* a-SiO$_{2}$ with an OH site density of 4.1 sites/nm², MoOCl4 adsorbed on a full inhibitor layer of acetic acid (bound by AcOH + OH* → C2H3O2* + H2O; 3.4 per nm²), 1.45 nm² cell: r²SCAN+rVV10 (remark: one patch of a glass that a learned potential made; the slab has a lower form) shortest distance from the molecule's Mo to an inhibitor's O 2.30 Å, height of the precursor's Mo above the undisturbed layer's top heavy atom 0.1 Å, net Bader charge of the adsorbed molecule -0.05 e